DFT results

Q: What does r²SCAN give for Cs$_{2}$PdF$_{3}$Br (Amm2) (-0.75% equibiaxial strain in (001))?
A: The atomic volume is 25.9 Å³ per atom.